{"compound": "Er2PbSe4", "space_group": "No. 62", "method": "r2SCAN+rVV10", "remark": "4f levels left out", "computed least direct gap [eV]": 2.22, "computed band gap with spin-orbit coupling [eV]": 1.79, "computed least direct gap with spin-orbit coupling [eV]": 1.98}
{"compound": "Cu3La3Si", "space_group": "No. 12", "method": "DFT (r2SCAN)", "electrons per atom (filled shells, La 5d)": 2.3, "band centre from the Fermi level (filled shells, La 5d) [eV]": -1.84, "electrons per atom (filled shells, La 4f)": 0.2, "band centre from the Fermi level (filled shells, La 4f) [eV]": -1.56, "electrons per atom (filled shells, Cu 3d)": 9.7, "band centre from the Fermi level (filled shells, Cu 3d) [eV]": -3.24}
{"compound": "Ti2MnSbO8", "space_group": "No. 65", "method": "r2SCAN+U", "elastic constant (C44) [GPa]": 95.1, "elastic constant (C55) [GPa]": 56.6, "elastic constant (C66) [GPa]": 39.7}
{"compound": "Rh2SiAs", "space_group": "Pmc21", "method": "DFT (r2SCAN)", "colour CIELAB (L*)": 75, "colour CIELAB (a*)": -2, "colour CIELAB (b*)": 1, "colour CIELAB (C*)": 3}